DFT results

[r2SCAN ΔSCF on r2SCAN+rVV10 geometries] AlN(0001), with three F for every four top Al atoms, N atom (bonded to 2 C and Si, and to Al of the surface) of intact adsorbed SiMe3(NMe2), coverage 1.00 per nm² (remark: its lab check passed, but had no case like this; the slab has an unscreened polarization field; a bond of the surface opens): final-state contribution to the N 1s core-level shift relative to the substrate peak = 0.38 eV
[PBEsol ΔSCF on HSE06 geometries] Al2O3 layer on the (0001) surface of GaN, N atom (bonded to 4 Ga at 1.88 to 2.10 Å; 2.5 Å from the defect's centre; 3.6 Å into the GaN from the interface at the Ga face (0001) of GaN) at a Ga vacancy (charge -3; 6.1 Å into the GaN from the interface at the Ga face (0001) of GaN) in a stack (remark: atoms' shifts narrowly missed their lab check; one small model of the interface; the glass has partly ordered): N 1s CLS, final-state term (zero at the mean line inside defect-free GaN) = 0.12 eV